{"formula": "h-BN", "sg": "P6₃/mmc", "case": "interstitial silver (Agᵢ)", "xc": "HSE06 hybrid DFT", "Ag–N nearest-neighbour bond length for charge +1 [Å]": 2.17, "Ag–B nearest-neighbour bond length for charge 0 [Å]": 2.18, "Ag–B nearest-neighbour bond length for charge -1 [Å]": 2.25}
{"formula": "amorphous In-Ga mixed oxide with a molar In-to-Ga ratio of 1:2", "case": "Ga atom (bonded to 4 O; 2.80 Å from the defect) at interstitial H (charge +1; as a hydroxyl; nearest metals Ga at 2.3 Å, In at 2.5 Å, Ga at 2.7 Å, Ga at 2.8 Å and In at 3.1 Å)", "xc": "LAK on r2SCAN geometries", "remark": "such values missed their lab check; a learned potential made the glass", "C_Q (e²qQ/h) of ⁷¹Ga [MHz]": 15.4}
{"formula": "decomposition of surface-bound CH₃NCH₂ to surface-bound CH₃NCH and hydrogen adatom on Mo(110)", "xc": "optB88-vdW//rev-vdW-DF2", "remark": "not checked against measurements", "energy of reaction with all species adsorbed separately [eV]": -0.62}
{"formula": "otherwise uncovered silicon (001) surface with 2×1 periodicity", "case": "reaction SiCl3* → SiCl2* + Cl* (decomposition of an adsorbed fragment; the group's Cl moves to a surface Si atom that is two bonds from its site, and its Si atom bonds to a surface Si atom that is two bonds from its site) at the two atoms of one dimer (Si-SiCl3 and Si-Cl), lateral cell area of 2.36 nm²", "xc": "rev-vdW-DF2//r2SCAN+rVV10", "remark": "not checked against measurements", "reaction energy to the product at the most stable site found [eV]": -0.68}
{"formula": "amorphous Zr2Al2O7", "case": "reaction Al-O + NH3 → Al-NH2 + H-O of one molecule with one Al-O bond, at one 1.79 Å bond picked for a low product, with the attacked Al bonded to 4 O, and the leaving O to 2 Al and 1 Zr at angles of 112° and 135° to the bond", "xc": "r2SCAN on r2SCAN+rVV10 geometries", "remark": "the same calculation in r2SCAN+rVV10 missed its lab check on reaction energies; a learned potential made the glass; other bonds change too; the search is unsure in glasses with a metal; the attacked bond doesn't fully break", "ΔE_rxn (vs. free molecule + empty glass, negative = favourable) [eV]": 0.44}
{"formula": "slab model of the tetragonal ZrO₂ (110) surface (P42/nmc, free-standing, 6 cation layers)", "case": "Miller indices referred to a 3.6 × 3.6 × 5.2 Å cell, 1 HF adsorbed per 26 Å² surface cell on each side", "xc": "r2SCAN+rVV10", "remark": "not checked against measurements; it may have no barrier to the lower form; only metastable", "Δd_1,2/d_bulk (cation layers counted from the surface, average of both surfaces) [%]": 2.5, "Δd_2,3/d_bulk (cation layers counted from the surface, average of both surfaces) [%]": -0.1, "Δd_3,4/d_bulk (cation layers counted from the surface, average of both surfaces) [%]": 0.6}
{"formula": "alpha-SnO", "sg": "P4/nmm", "case": "Y on Sn's site", "xc": "r2SCAN+rVV10 with HSE06 band edges + a hydrogenic model with r2SCAN's band mass", "remark": "an unsure finite-size correction; this method missed its lab check", "(+/0) thermodynamic transition level above the valence band edge [eV]": 0.26, "(+/0) thermodynamic transition level below the conduction band edge [eV]": 0.01}
{"formula": "a-SiO₂ surface, F surface density 4.1 nm⁻²", "case": "reaction Si* + F* + CH4(g) → Si(CH3)* + HF(g) at a top Si atom (originally bonded to 3 O and 1 F), A = 1.45 nm² per surface cell", "xc": "RPBE//r2SCAN+rVV10", "remark": "not checked against measurements; one patch of a glass that a learned potential made", "reaction energy of ligand uptake [eV]": 1.35}
{"formula": "loss of the (CH₃)₃CN ligand from Ta((CH₃)₃CN)* to give Ta* + (CH₃)₃CN* on the Al termination of Al₃Ta(110)", "xc": "RPBE//rev-vdW-DF2", "remark": "the saddle has no imaginary mode on a rigid slab; a much lower path may exist; an earlier saddle may be higher", "activation barrier relative to the adsorbed reactant [eV]": 2.03}
{"formula": "gas-phase reaction Si(nPr)(OMe)3 + NH3 → Si(NH2)(OMe)3 + C3H8", "xc": "CCSD(T)//PBE0-D3(BJ)", "heat of reaction at 298 K (ΔH, negative if exothermic) [kJ mol⁻¹]": -66.9}
{"formula": "Co–I bond scission of CoI* to Co* + I* over the Si termination of CoSi₂(111)", "xc": "rev-vdW-DF2", "r(Co···I) of the scissile bond in the transition structure [Å]": 4.16, "magnitude of the TS imaginary frequency with the slab atoms held fixed [cm-1]": 9, "q_ads(TS), net Bader charge [e]": -0.71, "zero-point vibrational energy correction to the forward reaction barrier [eV]": 0.00}
{"formula": "reaction Ir(acac)(CO)2* + O* → Ir(CH3C(O)CC(CH3)O)(CO)2* + OH* on Ir(111) precovered with 5.0 O per nm²", "case": "1.61 nm² cell, acac: acetylacetonate", "xc": "rev-vdW-DF2", "remark": "this method missed its lab check on clean surfaces' barriers; the clean surface's cell may differ in width", "difference in gas-referenced transition-state energy between the covered and clean surfaces (covered − clean) [eV]": 1.05}